Task: estimate the bond-order (force field) result for ZnCd3Te4 (space group No. 215).
Answer: volume 32.3 Å³ per atom

Task: estimate the PBE result for a neutral missing Ga atom in InGaAsBi (space group No. 160) (simulation box of 28 atoms).
Answer: mean outward shift of the defect site's first shell of neighbours -0.404 Å and largest shift of a host atom 0.421 Å

Task: estimate the rev-vdW-DF2 result for Ta4NbVN6 (space group No. 174) (remark: doubtful: it includes the strain energy of another functional's geometry).
Answer: energy of formation -1.30 eV per atom

Measurements on bulk LiGaO2 (orthorhombic, Pna21) find a band gap of 5.6 eV.
Q: What does HSE06@PBE give for the alpha-LiGaO2(11-20) surface (4.4-Å-thick slab)?
A: The calculated band gap is 3.66 eV.

Task: estimate the r2SCAN result for the neutral O self-interstitial in HfThSi2O8 (space group No. 119) (simulation box of 36 atoms).
Answer: largest shift of a host atom 0.699 Å

Task: estimate the PBEsol result for the YSc2N3(1 1 0) surface (space group No. 139) (4.6-Å-thick slab).
Answer: electron affinity 2.68 eV

As measured, SnS2 (P-3m1) has a smallest direct gap of 2.88 eV (CdI2 type (C6), direct transition, optical absorption).
Task: estimate the PBE+D3(BJ) result for 2H-SnS2 (space group No. 164).
Answer: calculated smallest direct gap 1.721 eV

Q: What does revPBE+D3(BJ) give for the (111) surface of fluorite CdF2 (space group Fm-3m) (15.9 Å film) (remark: doubtful: it includes the strain energy of another functional's geometry)?
A: The surface energy is 0.52 J/m².

Q: What does vdW-DF-C09 give for the TaTiO4(0 1 0) surface (space group No. 65) (10.2-Å-thick slab)?
A: The density of states within about 0.2 eV of the Fermi level is 0.441 states/eV per atom, the spin polarisation near the Fermi level is 71.76 % and the largest spin moment on one atom is 0.588 μB.

Q: What does PBE+D3(BJ) give for a 2D sheet of TaS2 (space group No. 166) (number of layers: 1)?
A: The density of states within about 0.2 eV of the Fermi level is 0.496 states/eV per atom.

Q: What does LAK give for SnGe3 (space group No. 186)?
A: The density of states within about 0.4 eV of the Fermi level is 0.049 states/eV per atom.

Task: estimate the PET-OMat-S (machine-learned potential) result for RuSi (space group No. 187).
Answer: volume 13.6 Å³ per atom